First-principles data

* Sc8InS4 [I4/m]: r2SCAN lightness (L*) 72, color coordinate a* -1, CIELAB b* 3, chroma in the CIE L*a*b* colour space 3